Simulation summary

| Compound | Space group | Theory | Result |
|---|---|---|---|
| tau-B6Ni21Sn2 | - | DFT-r2SCAN | heat of formation -0.26 eV/atom |
| europium(II) borohydride (Eu(BH4)2) | No. 43 | DFT-r2SCAN | effective density of states in the valence band at 300 K 1.3e+21 per cm³; separation of the two highest valence bands in the VBM spin channel 0.00 eV |
| CoGa3Ge2La3 | No. 189 | DFT-r2SCAN | mean atomic volume 22.1 A^3/atom |
| CrCuMg14 | No. 187 | DFT-r2SCAN | first-neighbor distance r(Mg–Cu) 2.99 Å; smallest magnesium–magnesium separation d_min 3.02 Å; first-neighbor distance r(Mg–Cr) 3.09 Å |
| PoRb2S2Ti | No. 63 | DFT-HSE06 | computed min. direct gap 1.38 eV; computed energy gap including spin-orbit interaction 1.22 eV; computed smallest same-k valence-to-conduction gap with SOC 1.22 eV |
| Ba2YGaS5 | Cmc21 | r2SCAN+rVV10 | energy separation between the two highest valence bands 0.00 eV |
| Al4Ca2CuPt | No. 38 | DFT-r2SCAN | Ca 3d partial density of states at the Fermi level per eV per Ca atom 0.38; Pt 5d partial density of states at the Fermi level per eV per Pt atom 0.16; Cu 3d partial density of states at the Fermi level per eV per Cu atom 0.074; Al 3p partial density of states at the Fermi level per eV per Al atom 0.40 |
| Ni4P16V | No. 15 | DFT-r2SCAN | elastic stiffness C46 -4.5 GPa |
| RaSr2Mn2Si4O14 | C2 | r2SCAN+U | mean atomic volume 13.0 A^3/atom |
| AcInO8P2 | No. 147 | DFT-r2SCAN | conduction-band effective mass 0.52 m₀ |
| Mn3GeC | Cmcm | DFT-r2SCAN | elastic stiffness C11 236 GPa; elastic stiffness C12 83.6 GPa; elastic stiffness C13 74.9 GPa; elastic stiffness C22 190 GPa; elastic stiffness C23 84.9 GPa; elastic stiffness C33 238 GPa |
| Cu4Hf2Si4Y | No. 71 | DFT-r2SCAN | computed energy gap including spin-orbit interaction 0.00 eV |
| C11H11N3O2 | P-1 | r2SCAN+rVV10 | first-neighbor distance r(C–H) 1.07 Å; first-neighbor distance r(C–N) 1.16 Å; first-neighbor distance r(O–N) 1.23 Å; smallest carbon–carbon separation d_min 1.36 Å |
| AgGa2O6P | No. 15 | DFT-r2SCAN | m_h* (5° from c) 4.1 m₀; effective mass of holes at 5° to the bc-plane normal 9.4 m₀; hole effective mass along the b axis 13 m₀ |
| BaGaIr2Si | No. 129 | DFT-r2SCAN | lightness in the CIE L*a*b* color space 76; CIELAB red-green coordinate a* 2; b* value 0.00; CIE 1976 a,b chroma 2 |
| Na6NiO4 | No. 9 | r2SCAN+U shifted to the HSE06 gap | computed onset–gap separation (E_onset − E_gap) 0.18 eV; threshold energy for direct absorption of 10 per micrometer 3.91 eV; absorption coefficient at 589 nm from direct transitions 0.00 per μm; photovoltaic efficiency limit of a 0.5 μm film from direct optical transitions 11.9 % |